compound	space group	system	method	remark	E$_{vac}$ − E$_{CBM}$ [eV]
Ba$_{4}$PbAt$_{4}$	-	(001)-oriented film, thickness ≈ 11 Å, indices referred to the ordered cell, I substituted for the outermost At	GGA-PBEsol	-	2.8
LiSrAs	Pnma	(010) surface plane, 4.5-Å-thick slab	HSE06	-	2.2
copper molybdate-III	-	(010) surface plane, 14.5-Å-thick slab	r²SCAN	not the ground state	6.2
MgCdZn$_{2}$Te$_{4}$	P3m1	(11$\bar{2}$0) surface plane, 4.4-Å-thick slab	r2SCAN+rVV10	-	2.9
Rb$_{3}$HCl$_{2}$	P$\bar{3}$m1	(11$\bar{2}$0) surface plane, 9.0-Å-thick slab	HSE06	-	0.9
KCaBrI$_{2}$	P2$_{1}$/m	(010) surface plane, 9.2-Å-thick slab	HSE06	-	2.1
TlHBr$_{2}$	I4/mcm	(100) surface plane, 11.0-Å-thick slab	HISS	-	3.1
Mg$_{2}$Zn$_{3}$S$_{5}$	I$\bar{4}$m2	(100) surface plane, 7.7-Å-thick slab	LDA	-	3.4
YFBr2	-	sheet	GAM	-	3.6
Rb$_{2}$TeSe$_{2}$	Cmc2$_{1}$	(110) surface plane, 12.7-Å-thick slab	MS0	-	2.6
ScBi$_{2}$S$_{4}$Cl	C2/m	(010) surface plane, 7.8-Å-thick slab	HISS	-	4.3
NbReS$_{2}$Te$_{2}$	Imm2	(110) surface plane, 5.1-Å-thick slab	HSE06	doubtful	4.7